DFT results

1. one H atom on free-standing graphene with a Stone-Wales defect: transition-state theory on HSE06-D3(BJ) on r2SCAN+rVV10 geometries (remark: not checked against measurements; bonds of the sheet break open; the atom probably desorbs more easily than it passes; rough, by a factor of ten or more; no tunnelling) decimal logarithm of the 25 °C crossing rate in s⁻¹ over the through-sheet barrier from the as-landed state -37.6, decimal logarithm of the 400 °C crossing rate in s⁻¹ over the through-sheet barrier from the as-landed state -9.2
2. single O atom on a freestanding 1H-MoS₂ monolayer with one S vacancy in the top surface: transition-state theory on HSE06-D3(BJ) on r2SCAN+rVV10 geometries (remark: not checked against measurements; bonds of the sheet break open; the guest pulls one of the sheet's atoms from its place; assumes that the spin changes freely; rough, by a factor of ten or more; no tunnelling) log10 of the hopping rate through the sheet in s⁻¹ from the landing site of a guest approaching from above, 25 °C -95.0, log10 of the hopping rate through the sheet in s⁻¹ from the landing site of a guest approaching from above, 400 °C -34.8
3. single F atom on pristine freestanding graphene: transition-state theory on HSE06-D3(BJ) on r2SCAN+rVV10 geometries (remark: not checked against measurements; bonds of the sheet break open; the atom probably desorbs more easily than it passes; rough, by a factor of ten or more; no tunnelling) decimal logarithm of the 25 °C crossing rate in s⁻¹ over the through-sheet barrier from the as-landed state -146.9, decimal logarithm of the 400 °C crossing rate in s⁻¹ over the through-sheet barrier from the as-landed state -58.1
4. single F atom on a freestanding 1H-WSe₂ monolayer with one Se vacancy in the top surface: transition-state theory on HSE06-D3(BJ) on r2SCAN+rVV10 geometries (remark: not checked against measurements; bonds of the sheet break open; the atom probably desorbs more easily than it passes; rough, by a factor of ten or more; no tunnelling) log10 of the hopping rate through the sheet in s⁻¹ from the landing site of a guest approaching from above, 25 °C -76.5, log10 of the hopping rate through the sheet in s⁻¹ from the landing site of a guest approaching from above, 400 °C -26.8
5. one C atom on free-standing monolayer 1H-WSe2 with one Se vacancy in the upper face: transition-state theory on RPBE-D3(0) on r2SCAN+rVV10 geometries (remark: not checked against measurements; bonds of the sheet break open; only between two bound sites, not for getting free; rough, by a factor of ten or more; no tunnelling) log10 of the hopping rate through the sheet in s⁻¹ from the landing site of a guest approaching from above, 25 °C -68.7, log10 of the hopping rate through the sheet in s⁻¹ from the landing site of a guest approaching from above, 400 °C -23.1
6. one Si atom on suspended 1H-MoS₂ monolayer with a closest-spaced top–bottom pair of S vacancies: transition-state theory on rev-vdW-DF2 on r2SCAN+rVV10 geometries (remark: not checked against measurements; bonds of the sheet break open; only between two bound sites, not for getting free; assumes that the spin changes freely; rough, by a factor of ten or more; no tunnelling) decimal logarithm of the 25 °C crossing rate in s⁻¹ over the through-sheet barrier from the as-landed state -33.6, decimal logarithm of the 400 °C crossing rate in s⁻¹ over the through-sheet barrier from the as-landed state -7.7
7. one O atom on suspended 1H-WSe₂ monolayer with a closest-spaced top–bottom pair of Se vacancies: transition-state theory on RPBE-D3(0) on r2SCAN+rVV10 geometries (remark: not checked against measurements; bonds of the sheet break open; only between two bound sites, not for getting free; assumes that the spin changes freely; leaving the opening costs more; rough, by a factor of ten or more; no tunnelling) decimal logarithm of the 25 °C crossing rate in s⁻¹ over the through-sheet barrier from the as-landed state -16.7, decimal logarithm of the 400 °C crossing rate in s⁻¹ over the through-sheet barrier from the as-landed state -0.1
8. one Cl atom on suspended 1H-MoS₂ monolayer with a closest-spaced top–bottom pair of S vacancies: transition-state theory on HSE06-D3(BJ) on r2SCAN+rVV10 geometries (remark: not checked against measurements; bonds of the sheet break open; rough, by a factor of ten or more; no tunnelling) decimal logarithm of the 25 °C crossing rate in s⁻¹ over the through-sheet barrier from the as-landed state -37.7, decimal logarithm of the 400 °C crossing rate in s⁻¹ over the through-sheet barrier from the as-landed state -9.7
9. one Br atom on free-standing graphene with a divacancy rebuilt as three pentagons and three heptagons: transition-state theory on r2SCAN+rVV10 (remark: not checked against measurements; bonds of the sheet break open; the atom probably desorbs more easily than it passes; rough, by a factor of ten or more; no tunnelling) decimal logarithm of the 25 °C crossing rate in s⁻¹ over the through-sheet barrier from the as-landed state -135.3, log10 of the prefactor for crossing the barrier through the sheet in s⁻¹, from where it lands, 25 °C 11.2, decimal logarithm of the 400 °C crossing rate in s⁻¹ over the through-sheet barrier from the as-landed state -53.6, log10 of the prefactor for crossing the barrier through the sheet in s⁻¹, from where it lands, 400 °C 11.3
10. one phosphorus atom on free-standing monolayer hexagonal BN with a B monovacancy whose 3 surrounding atoms are replaced by O: transition-state theory on RPBE-D3(0) on r2SCAN+rVV10 geometries (remark: not checked against measurements; bonds of the sheet break open; the atom probably desorbs more easily than it passes; assumes that the spin changes freely; rough, by a factor of ten or more; no tunnelling) decimal logarithm of the 25 °C crossing rate in s⁻¹ over the through-sheet barrier from the as-landed state -25.2, decimal logarithm of the 400 °C crossing rate in s⁻¹ over the through-sheet barrier from the as-landed state -5.4